| formula | space group | system | method | volume [Å³/atom] |
|---|---|---|---|---|
| YGaAl2N4 | C2/m | - | r²SCAN | 10.2 |
| Mg4Zn3O7 | R-3m, no. 166 | (0001)-plane biaxial strain: -1% | rigid-ion Morse (force field) | 9.2 |